Computed values

[PBEsol] Ta [Im-3m], interstitial C at the 1/2⟨111⟩ 71° mixed dislocation, Burgers vector 1/2⟨111⟩, line along ⟨111⟩, glide plane (110), one defect per 8.5 Å of line: nearest-neighbor distance of C in the bulk = 2.04 Å, Löwdin charge of C in the bulk = -0.65 e